A freestanding sheet of ordered MoTe$_{1.5}$S$_{0.5}$ was studied in r2SCAN (remark: doubtful), where its CBM depth below vacuum equals 3.74 eV. Within PBEsol, Zr$_{5}$CN$_{4}$ (C2/m, no. 12) (+1% (001) biaxial strain) is found to have a distance from Zr to its farthest first-shell neighbor of 2.335 Å and an out-of-plane strain ε$_{⊥}$ for the (001) orientation of -0.566 %.